Crystal, Case, Theory, Remark, Result
amorphous InGaZnO₄, "O atom (of a hydroxyl; neighbours Ga at 1.85 Å (which has 4 O), Ga at 2.01 Å (6 O); H at 1.006 Å; 1.01 Å from the defect) at interstitial H (charge -1; as a hydroxyl; nearest metals Ga at 2.2 Å, Ga at 2.5 Å, Ga at 2.7 Å, Zn at 2.8 Å and In at 3.0 Å)", LAK on r2SCAN geometries, "such values missed their lab check; a learned potential made the glass; metals trap two of the electrons, and in HSE06 such forms are almost never as stable as charge +1; includes a lasting rearrangement of the glass", NQCC C_Q for ¹⁷O 5.54 MHz; quadrupolar asymmetry 0.26
gas-phase reaction SnMe3(OMe) → SnHMe3 + HCHO, -, ωB97M(2)//PBE0-D3(BJ), not checked against measurements, ΔH_298K for the reaction 116.4 kJ mol⁻¹